uncovered (111) face of rhodium, surface Rh atom (bonded to H and 9 Rh; level with the adsorbate-free surface's top heavy atom; one of 4 alike) beside reacted SiH2Cl2 (split into Cl2Si (on Rh) and 2 × H (on Rh)), at a coverage of 1.01/nm² by r²SCAN on r²SCAN+rVV10 geometries (remark: other products may be lower) => Bader charge of Rh (ground state) 0.00 e, Bader charge of Rh (with the core hole, counting its charge) -0.12 e